DFT results

When VGa₁₂ (space group Im3̄, #204) is calculated with PBEsol+DMFT, the largest local d moment surviving at long times in the paramagnet is 0.644 μ_B, the largest instantaneous d-electron local moment is 2.013 μ_B and the mass enhancement m*/m is 1.258.
When FrCrF₆ (space group R3̄m, #166) (spins ferromagnetic) is calculated with vdW-DF2 (remark: doubtful: it includes the strain energy of another functional's geometry), the formation energy per atom is -2.7 eV atom⁻¹.